Simulation summary

[r2SCAN meta-GGA] KPaVO5 [C2/c]: net magnetization = 0.12 μ_B/atom
[r2SCAN meta-GGA] SrAuP [P-6m2]: calculated band gap including spin-orbit coupling = 0.00 eV
[r2SCAN+rVV10] C₁₀H₁₀N₂NaO₄ReS₂ [P1̄, #2]: dE_g/dP = -30.6 meV/GPa, calculated bandgap volume deformation potential α_V = 0.52 eV, calculated hydrostatic deformation potential of the lowest direct gap (dE/d ln V) = 0.55 eV, bulk modulus = 17.1 GPa
[r2SCAN meta-GGA] BaZnSn [P6₃/mmc, #194]: C_abs/V of a small sphere in water (400–700 nm) = 14 μm²/μm³, C_abs/V of a small sphere in water (700–1350 nm) = 4.0 μm²/μm³
[r2SCAN meta-GGA] K2HfTiO5 [Cmc21]: atomic volume = 15.1 Å³/atom
[r2SCAN meta-GGA] ScTaIr₂Sb₂ [Pmn2₁, #31]: Sb 5s electron count per atom (filled states) = 1.5, normalized first moment of the occupied Sb 5s projected density of states about the VBM = -10.45 eV, Sb 5p electron count per atom (filled states) = 3.6, normalized first moment of the occupied Sb 5p projected density of states about the VBM = -4.00 eV
[r2SCAN meta-GGA] Nb₅Sb [Cmmm, #65]: closest Nb–Nb contact distance = 2.84 Å, d_NN(Nb–Sb) = 2.89 Å
[r2SCAN+rVV10] AgMnInTe₃ [Cm, #8]: m_h* along b = 0.27 m_0, effective mass of holes in the c direction = 1.8 m_0, hole effective mass along a* = 25 m_0